r2SCAN with HSE06 band edges predicts that I on Se's site in PtGeSe (space group Pca21) (remark: further charges may be stable) has an ε(0/+1) − Ev of 0.85 eV and an Ec − ε(0/+1) of 0.01 eV.
r2SCAN with HSE06 band edges gives substitutional nitrogen on the sulfur site in SrAl2S4 (space group Fddd, #70) (32h position, fractional coordinates 0.01, 0.35, 0.5, optimal growth conditions for forming this defect) a defect formation energy of the +2 charge state for EF at the valence band edge of 1.53 eV, a defect formation energy of the 0 charge state for EF at the valence band edge of 2.93 eV and a defect formation energy of the -1 charge state for EF at the valence band edge of 4.39 eV.
HSE predicts that the (101) surface of Si2BAs (space group I-42d, #122) (top layer As, then Si, from the bulk band edges) has an EA of 4.82 eV.
r2SCAN+U+rVV10 gives CuMnBr3 (space group P2_1/m, #11) a theoretical band gap Eg of 2.10 eV.
r2SCAN with HSE06 band edges gives a native oxygen interstitial in Zn2MoO4(TeO3) (space group P2_1, #4) (remark: further charges may be stable) a number of unpaired electrons in the +2 charge state of 2, a number of unpaired electrons in the 0 charge state of 0.00 and a number of unpaired electrons in the -2 charge state of 0.00.
r²SCAN predicts that the (0001) surface of Ce12Re5C15 (space group P-62m) (ending in Ce6Re2C6 over Ce6Re3C9 and, on the other side, ending in Ce6Re3C9 over Ce6Re2C6) has a surface energy averaged over both terminations of 1.13 J/m² and an average of the principal surface stresses (mean of both faces, tension positive) of 0.6 N/m.
r2SCAN with HSE06 band edges predicts that substitutional nickel on the cadmium site in CdBeSe2 (space group Pna2_1, #33) (in the growth limit that most favours this defect) (remark: further charges may be stable) has a defect formation energy of the +2 charge state for EF at the valence band edge of 1.23 eV, a defect formation energy of the +1 charge state for EF at the valence band edge of 0.43 eV, a defect formation energy of the 0 charge state for EF at the valence band edge of 0.61 eV, a defect formation energy of the -1 charge state for EF at the valence band edge of 2.50 eV and a defect formation energy of the -2 charge state for EF at the valence band edge of 5.71 eV.
r²SCAN predicts that the (100) surface of MnRu6Si5 (space group Cmmm, #65) (top layer MnRu6Si5, then MnRu6Si5) has a work function Φ of 4.81 eV.
r2SCAN with HSE06 band edges gives an yttrium-on-zirconium antisite defect in Y4Zr3O12 (space group P-1, #2) (on the 2i (0.15, 0.6, 0.33) site) a zero-phonon transition energy for electron capture by the q = 0 defect of 4.82 eV, a relaxation energy for electron capture in charge state 0 of 1.30 eV, a mean phonon energy ħω for electron capture at q = 0 of 52 meV, a lower bound on the Huang–Rhys factor S for electron capture in charge state 0 of 24.9, a classical ΔEb for nonradiative electron capture at charge 0 of 2.39 eV and a photoluminescence peak energy for radiative recombination of a conduction-band electron with the defect in charge state 0 of 3.52 eV.
HSE predicts that substitutional aluminum on the magnesium site in Mg2Ga2SeS4 (space group P-3m1, #164) has an ε(0/+1) − Ev of 1.31 eV and an Ec − ε(0/+1) of 0.03 eV.
r2SCAN with HSE06 band edges predicts that substitutional arsenic on the sulfur site in ZrP2S6 (space group P4_2/m, #84) (Wyckoff position 4j (0.18, 0.84, 0)) has an ε(+1/+2) − Ev of 0.16 eV, an Ec − ε(+1/+2) of 2.34 eV, an ε(0/+1) − Ev of 1.24 eV, an Ec − ε(0/+1) of 1.26 eV, an ε(-1/0) − Ev of 1.39 eV and an Ec − ε(-1/0) of 1.11 eV.
r²SCAN predicts that dilute substitutional scandium on the tungsten site in ε-Fe2N-type W2C has a solution energy at the solubility limit of -0.38 eV and a ΔV of 2.8 Å³ per solute atom.